Within r²SCAN, cesium platinum mercury hydride (Cs2PtHgH6) (P-3m1) is found to have an electric field gradient V_zz at Cs of 10.7 ×10²¹ V/m², an asymmetry parameter η of the Cs EFG tensor of 0.00, a magnitude of the Cs quadrupole coupling constant of 0.889 MHz, a highest NQR transition frequency for Cs of 0.190 MHz, an electric field gradient V_zz at H of 1.29 ×10²¹ V/m² and an asymmetry parameter η of the H EFG tensor of 0.06.

the Mo-Co-Zn compound MoCo2Zn (Fm-3m) was studied in r²SCAN, where its density of states at the Fermi level equals 0.26 per eV per atom.

Within r²SCAN, the Pd-Pt-Ga compound Pd6Pt3Ga (P21/m) is found to have an E_form of -0.2 eV per atom.

AgIn(HPO4)2 (P21/c) was studied in r²SCAN, where its C46 equals 0.8 GPa.

Within r²SCAN, magnesium gallium oxide (MgGa4O7) (C2/c) is found to have an energy separation between the two highest valence bands of 0.02 eV.

Within r²SCAN, the Sc-Pd-Pt-Cu compound ScPdPtCu (F-43m) is found to have a bare intraband plasma frequency ħω_p of 4.98 eV, a first (lowest) plasmon energy of 11.95 eV, a localised surface plasmon Q factor (−ε_1/ε_2) for 633 nm light of 0.35, a solar absorptance α_s (opaque) of 37 %, a visible transmittance T_vis at a film thickness of 10 nm of 32 % and an average interband ε₂ between 800 and 2500 nm of 40.

Within HSE06, thallium iron rhodium oxide (Tl2FeRhO6) (R3) is found to have a calculated lowest direct bandgap of 1.25 eV.

Within r2SCAN+rVV10 shifted to the HSE06 gap, zinc gallium telluride (ZnGa2Te4) (I-42m) is found to have a n_o(589 nm) of 3.47 and a refractive index along the c axis at 589 nm of 3.51.